Computed values

harmonic transition-state theory on RPBE//rev-vdW-DF2 gives the dissociation step Mo(NH$_{3}$)(PF$_{3}$)$_{4}$(ad) → Mo(PF$_{3}$)$_{4}$(ad) + NH$_{3}$(ad) on β-Mo$_{2}$N(001) with mixed Mo/N termination (remark: the program warned about an electronic state; further bonds break past the saddle) a log10 of the reverse reaction rate per site in s⁻¹ at unit coverages and 300 °C of -6.3.
harmonic transition-state theory on RPBE//rev-vdW-DF2 gives SiH$_{3}$N(CH$_{3}$)$_{2}$* → N(CH$_{3}$)$_{2}$* + SiH$_{3}$* on MnP-type RhSi(011) (axes b < a < c), Si termination, 12.6 Si per nm² precoverage (slab area 1.58 × 10⁻¹⁴ cm² per cell) (remark: the surface itself rearranges; the search may have missed a lower arrangement of the layer; DFT didn't follow the whole path) a log10 of the reverse reaction rate per site in s⁻¹ at unit coverages and 300 °C of 2.1 and a common logarithm of the reaction probability per molecule striking the surface from the gas at 300 °C of -12.7.